DFT results

Task: estimate the PBEsol result for monoclinic In₂Sn₂BiSb in #6.
Answer: calculated band gap 0.0 eV

Task: estimate the PBEsol result for Cu2Pt3Ag4 in Imm2.
Answer: formation energy 0.0 eV per atom